DFT results

compound  symmetry  case  functional  result
Al5 Co1 Cu1  Cm, #8  +2.4% [010] uniaxial strain  r²SCAN  longest Al–X distance (X = first-shell neighbor) 3.027 Å; ⟨ε⊥⟩ -0.583 %
Al1 Ga5 N6  Cm, #8  +1.5% (100) biaxial strain  GGA-PBE  longest Al–X distance (X = first-shell neighbor) 1.935 Å; perpendicular strain ε⊥ along the (100) normal -0.854 %
InAl2As3  C222  +1.6% uniaxial strain along [010]  GGA-PBEsol  longest Al–X distance (X = first-shell neighbor) 2.487 Å; ⟨ε⊥⟩ -0.540 %
Al3 Ga1 N6 Sc2  Cm, #8  +2% (100) biaxial strain  GGA-PBE  longest Al–X distance (X = first-shell neighbor) 2.210 Å; perpendicular strain ε⊥ along the (100) normal -0.715 %
Al1 In2 N3  Cmc2_1, #36  +3% (001) biaxial strain  GGA-PBE  longest Al–X distance (X = first-shell neighbor) 2.018 Å; perpendicular strain ε⊥ along the (001) normal -2.073 %
Al2 As5 B2 In4 Sb3  Amm2, #38  -  r²SCAN  longest Al–X distance (X = first-shell neighbor) 2.619 Å
Al1 In1 O3  Cm, #8  -2.25% [001] uniaxial strain  GGA-PBE  longest Al–X distance (X = first-shell neighbor) 2.065 Å; ⟨ε⊥⟩ 0.978 %
Al1 As1 In1 Sb1  Pmm2, #25  -  GGA-PBE  longest Al–X distance (X = first-shell neighbor) 2.673 Å